DFT results

crystal	system	method	remark	Ta 4f7/2 core-level shift with respect to the substrate line [eV]
distorted, bare (100) slab of cubic TaN	surface Ta atom (bonded to 5 N, and to O of the adsorbate; 0.7 Å below the adsorbate-free surface's top heavy atom) beside intact adsorbed H2O, surface coverage 0.65 nm⁻²	RPBE ΔSCF on r2SCAN+rVV10 geometries	its lab check passed, but had no case like this; the thin slab distorts; the surface is metastable, as it has a lower form; the slab is probably too thin, so it may be 0.4 eV off; at best metastable, as a reacted form is lower	-0.14